Computed values

When Re1 Se4 Sn1 (P-6m2) is calculated with LDA, the density of states within about 0.2 eV of the Fermi level is 0.563 states/eV per atom. When MgZn3O4 (R3m) (+3% uniaxial strain along [1-100], other dimensions held) is calculated with PBEsol, the mean distance to the nearest neighbour is 1.989 Å, the shortest distance from Mg to its first shell of neighbours is 1.984 Å and the longest distance from Mg to its first shell of neighbours is 1.995 Å. We ran PBE+U+D3 on Ag1 Cs1 O1 (Cmcm) (remark: without LO-TO splitting) and found that its highest zone-center phonon frequency is 488 cm-1. When Al1 N3 Sc1 Y1 (P3m1) is calculated with GW (G₀W₀@PBE), the computed band gap is 1.03 eV. When ordered Mg2InSb0.5As0.5 (P4/mmm) (at the lattice parameters of Li4In2SbAs) is calculated with PBEsol, the mean distance to the nearest neighbour is 2.876 Å and the mean distance from the Mg site to its 13 nearest neighbours is 3.043 Å. We ran PET-MAD-S 1.6+D3(BJ) (machine-learned potential) on In2PAs (P-4m2) (+2.4% biaxial strain in the (001) plane) and found that its volume is 27.1 Å³/atom. When Ge1 Sb2 Se2 Te2 (R3m) is calculated with LDA (remark: doubtful: it includes the strain energy of another functional's geometry), the formation energy is -0.12 eV/atom. When Fe4 Ge4 Pr3 (I-42m) is calculated with PBE (remark: 4f levels left out), the computed gap between filled and empty bands at the mesh's k-points, which can be wider than the band gap (0 if under 0.1 eV) is 0.00 eV.